First-principles data

- CdTe₂Zn(112̄0) surface (P3m1), CdTe2Zn termination above CdTe2Zn, from the bulk band edges: r²SCAN+rVV10 valence band maximum below the vacuum level 5.27 eV